compound, symmetry, system, theory, remark, result
monoclinic ZrO2, -, "complex of an Y atom occupying a Zr lattice site and a F atom occupying an O lattice site, charge -1, spin 1/2, on the O site with 3 Zr at a mean 2.09 Å, about C1 symmetry, nucleus: Zr with 7 O at 2.05 to 2.30 Å, 3.31 Å from the atom with the most spin", DFT-HSE06, "hardly checked against measurements for such a metal; the orbital term is left out, and may be large; the isotropic part lacks core polarization", ⁹¹Zr anisotropic hyperfine coupling constant b (A∥ = a + 2b) -1.81 MHz
W, Pm-3n, dissolved Si, optB86b-vdW on r2SCAN geometries, the same calculation in r2SCAN missed its lab check on differences between solutes, "equilibrium activation energy for diffusion by the vacancy mechanism, relative to its most stable site 5.85 eV"
the reaction WOCl4* → WCl4* + O* on Si-terminated tetragonal WSi2(112) precovered with 3.2 N(CH3)2 per nm², -, 1.24 nm² cell, optB88-vdW//rev-vdW-DF2, "the same calculation in rev-vdW-DF2 missed its lab check on clean surfaces' barriers; the barrier may be far too high, as the path may not begin at the reactant's lowest pose; the surface itself rearranges; the path may rise further; only an estimate, as no saddle converged", transition-state energy relative to the adsorbed reactant 1.43 eV
MgO, Fm-3m, "F on O's site next to Ti on Mg's site, charge +1, spin 1, about C4v symmetry, nucleus: O with 6 Mg at 2.08 to 2.15 Å, 3.62 Å from the atom with the most spin, mean of 4 alike", r2SCAN on HSE06 geometries, in a test radical the isotropic part was over 25% off the all-electron value, isotropic ¹⁷O HFCC -0.22 MHz; anisotropic ¹⁷O hyperfine coupling constant b (A∥ = a + 2b) -0.28 MHz
OsAl, #221, "vacancy-mediated Mn diffusion, at an Al lattice site with a paired Al vacancy, rich limits bounded by the pure elements or by spontaneously forming vacancies, no competing compounds included", RPBE on r2SCAN geometries, the same calculation in r2SCAN missed its lab check; diffusion in real samples may be far faster, Q with thermal equilibrium vacancies (Os-rich limit) 6.59 eV; Q with thermal equilibrium vacancies (Al-rich limit) 7.31 eV
"TiSi2(001) (Strukturbericht C54, clean surface)", -, "surface Ti atom (bonded to 7 Si, and to F and C of the adsorbate; level with the adsorbate-free surface's top heavy atom; one of 2 alike) beside intact adsorbed CF2, θ = 0.64 nm⁻²", r2SCAN ΔSCF on r2SCAN+rVV10 geometries, "its lab check passed, but had no case like this; the thin slab distorts; the surface is metastable, as it has a lower form; at best metastable, as a reacted form is lower", ΔBE(Ti 2p3/2) vs. the substrate peak 0.52 eV; initial-state contribution to the Ti 2p3/2 core-level shift relative to the substrate peak 0.94 eV; core-hole screening contribution to the Ti 2p3/2 BE shift relative to the substrate signal -0.42 eV
non-crystalline InGaZnO4 formed by cooling at 3 kelvin per picosecond, -, "O atom (bonded to 1 In, 1 Ga and 1 Zn; 2.87 Å from the defect) at an O vacancy holding one H (charge -1; as H on metal; the missing O was bonded to 2 In and 1 Zn; nearest metals In at 1.8 Å, In at 1.9 Å, Zn at 2.2 Å, Ga at 3.3 Å and Zn at 3.5 Å)", LAK on r2SCAN geometries, "such values missed their lab check; a learned potential made the glass; it may ionize in a larger cell; metals trap two of the electrons, and in HSE06 such forms are almost never as stable as charge +1", C_Q(¹⁷O) 4.63 MHz
amorphous phase of In-Ga-Zn-O with 3:1:1 cation stoichiometry, -, "O atom (bonded to 3 In and 1 Zn; 3.78 Å from the defect) at interstitial H (charge -1; as H on metal; nearest metals Zn at 1.6 Å, In at 1.9 Å, In at 2.3 Å, Zn at 3.0 Å and Zn at 3.5 Å)", DFT-r2SCAN, such values missed their lab check; a learned potential made the glass; usually not the lowest form at this charge, C_Q(¹⁷O) -1.63 MHz; EFG tensor asymmetry 0.52
α-cristobalite SiO2(101) with 4.9 single silanols per nm², -, "band of the O-H stretch of weakly hydrogen-bonded OH bonded to Si (the higher in wavenumber of 2 such; 3 modes per cell) at the reacting site before the step Al-O-H* + HfCl4 → Al-O-HfCl3* + HCl (earlier: AlMe3 monomer binds at O-H and loses Me as CH4, then H2O replaces the grafted group's Me with OH, releasing CH4 (twice)), 1.6 nm² cell", r2SCAN+rVV10, -, d_avg of the bonds involved in the stretching mode 0.964 Å; Cartesian interatomic force constant along the bond 49.0 eV/Å²; hydrogen-bonded H···O separation 2.52 Å
amorphous gallium zinc oxide with an atomic Ga:Zn ratio of 1:5, -, "O atom (neighbours Ga at 1.85 Å (which has 5 O), Zn at 1.89 Å (4 O), Zn at 1.97 Å (4 O), Zn at 2.14 Å (4 O)), quenched, defect-free, sample ID 6, 1 eV broadening applied, energy calibrant: measured ZnO peak", r2SCAN with half a core hole, not checked against measurements; a learned potential made the glass, "O K-edge absorption intensity at the top of peak 1 of 2 (as a cross section) 1.37 Mb; σ_peak (O K-edge, 2nd of 2 peaks) 0.77 Mb"
ordered Hf0.5Zr0.5O2, #7, "Y atom occupying a Hf lattice site, polar orthorhombic phase, Hf/Zr in alternating (001) planes, q = +1, S = 1, approx. C1 symmetry", r2SCAN on HSE06 geometries, "a lower, rearranged state exists; the defect's images may have set the spin's place", total spin population on the Hf atoms -0.04 electrons; total spin population on the O atoms 2.08 electrons; total spin population on the Y atoms 0.00 electrons; total spin population on the Zr atoms -0.05 electrons
F-modified Si(100) (13.5 F nm⁻² added to the bare p(2×2) buckled-dimer reconstruction), -, "one impact of a neutral 5 eV H atom, polar angle 0°, aim 0.1 Å from highest Si, trajectory clearing an F at 0.8 Å above the top by 1.30 Å and an F at 0.6 Å above the top by 1.50 Å, T_slab = 0 K", r2SCAN molecular dynamics, "not checked against measurements; one trajectory, not a mean", H kinetic energy after reflection 4.46 eV; final-to-initial energy ratio of scattered H 89.2 %; angle between the outgoing direction of the reflected H and the surface normal 47 deg; change in flight direction of the H projectile on reflection 133 deg
amorphous In-Ga-Zn oxide (In:Ga:Zn = 10:1:1), -, "In atom (bonded to 6 O; 3.68 Å from the defect) at an O vacancy holding one H (charge +1; as H on metal; the missing O was bonded to 1 In, 1 Ga and 1 Zn; nearest metals Ga at 1.8 Å, Zn at 2.0 Å, In at 2.2 Å, In at 3.3 Å and In at 3.7 Å)", DFT-r2SCAN, "not checked against measurements; a learned potential made the glass; the structure isn't a minimum in HSE06; without the cell's charged background, about 0.2 eV higher per unit of positive charge; with the core hole its sign may differ", "initial-state contribution to the In 1s binding energy shift from the average over In atoms in the defect-free film 0.18 eV; ΔEB(In 1s, initial state) with respect to the same site in the defect-free cell 0.06 eV"
TaC, #225, "vacancy-mediated Rh diffusion, substitutional on the C site, paired with V_C", RPBE on r2SCAN geometries, not checked against measurements, "vacancy–solute binding energy, positive for attraction 0.14 eV"
amorphous In-Ga-Zn oxide (In:Ga:Zn = 3:2:1), -, "O atom (bonded to 2 In and 1 Ga; to 3 In and 1 Ga without the defect; 2.85 Å from the defect) at an O vacancy (charge +2; the missing O was bonded to 1 In, 1 Ga and 1 Zn; nearest metals In at 2.2 Å, Ga at 2.5 Å, Zn at 2.7 Å, Zn at 2.7 Å and In at 3.5 Å)", DFT-r2SCAN, such values missed their lab check; a learned potential made the glass, C_Q(¹⁷O) 2.96 MHz; EFG tensor asymmetry 0.60
wurtzite ZnO, P63mc, "Cu on Zn's site next to S on O's site, in its lowest form at each charge", DFT-HSE06, its two charges lie on unlike sites or axes; not checked against measurements, "CTL (+2/+1) referenced to the valence band edge, cell volume changed hydrostatically by -1.5% 0.335 eV; ε(+2/+1) − E_VBM for the lowest-energy orientation under [100] uniaxial stress at +1% strain 0.475 eV"
"Ge-terminated Si(001)-2×1, otherwise clean", -, "reaction SbH* → Sb* + H* (decomposition of an adsorbed fragment; the group's H moves to a surface Ge atom that is bonded to its site) bridging neighbouring atoms of two dimers in one row (Ge and Ge), A_cell = 2.36 nm²", HSE06-D3(BJ)//r2SCAN+rVV10, "not checked against measurements; a state with two lone dangling bonds may have a lower, spin-polarized form", reaction energy ΔE -0.15 eV
IrO2, #136, "I interstitial defect, lowest-energy I interstitial, CN = 3 O + 1 Ir, off-lattice displacement of host Ir, reference reaction: HI gives up I and forms H2", DFT-r2SCAN, "not checked against measurements; the small cell strains the interstitial, raising its energy", solution energy without ZPE correction 8.70 eV; ZPE-corrected solution energy 8.73 eV
"thermal ALD of TiN on N/Ti-terminated TiN(100) from TiCpCl3, then NH3", -, "doses: 10 Pa for 2 s then 100 Pa for 10 s, with 5 s purges", a mean-field microkinetic model on optB88-vdW//rev-vdW-DF2 (worse than guessing on published processes), "this model missed its lab check; the model lacks some of a nitride's states, so a lack of growth may be false; the model has no sink for the precursor's carbon, so any that stays limits growth; no growth of TiN, with solid C favoured; that may be false, as this functional puts deposition too far uphill", net N deposition per ALD cycle at 400 °C 0.056 atoms/nm²; net Ti deposition per ALD cycle at 400 °C 0.056 atoms/nm²
ligand redistribution ZrF4(g) + SiH2I2(g) → ZrF3I(g) + SiH2FI(g), -, -, ωB97M-V//ωB97X-D3(BJ), -, Eckart transmission coefficient for the highest-energy transition state at 100 °C 1; Eckart transmission coefficient for the highest-energy transition state at 200 °C 1; Eckart transmission coefficient for the highest-energy transition state at 300 °C 1; Eckart transmission coefficient for the highest-energy transition state at 400 °C 1
reaction Sc(cyclo[CCHCHCHCH])Cp2* → ScCp2* + cyclo[CCHCHCHCH]* on Sc/Si-terminated ScSi(010) (axes c < a < b), -, -, RPBE//rev-vdW-DF2, "an adsorbate's ring lies on the surface, and has nearly left its metal; the saddle has no imaginary mode on a rigid slab; the barrier may be too low, as DFT didn't follow the whole path", transition-state energy relative to the adsorbed reactant 0.67 eV
bixbyite In2O3, Ia-3, "Zr on In's site next to a vacancy of In, in its lowest form at each charge", DFT-HSE06, not checked against measurements, "ΔEf (q = -2, EF = E_VBM) at a hydrostatic volume change ΔV/V0 = -1.5% 85 meV; ΔEf (q = -2, EF = E_VBM) at a hydrostatic volume change ΔV/V0 = +1.5% -98 meV; formation energy relative to the unstrained crystal at -2% biaxial strain in the (001) plane, most stable orientation, defect charge -2, Fermi energy at the valence band edge -31 meV; formation energy relative to the unstrained crystal at +2% biaxial strain in the (001) plane, most stable orientation, defect charge -2, Fermi energy at the valence band edge -286 meV; ΔE_form (-1% strain, uniaxial stress ∥ [110], q = -2, EF at VBM, most stable orientation) -23 meV; ΔE_form (+1% strain, uniaxial stress ∥ [110], q = -2, EF at VBM, most stable orientation) -60 meV"
zircon-type HfSiO4, -, Ni interstitial defect, DD-RSH-CAM, a lower state may be missing; this method missed its lab check on levels, 300 K emission peak width (FWHM) for capture of a VBM hole by the +1 charge state 0.83 eV
one adsorbed Pd atom on an Nb(110) substrate, -, -, r2SCAN+rVV10, -, "minimum adatom–Nb distance in the ground-state adsorption geometry 2.57 Å; vertical distance above the outermost atom of the clean surface, at the minimum-energy site 1.94 Å; Bader charge at the preferred adsorption site -0.78 e; Hirshfeld spin moment (absolute value) of the adsorbed atom at its global-minimum adsorption site 0.00 μ_B"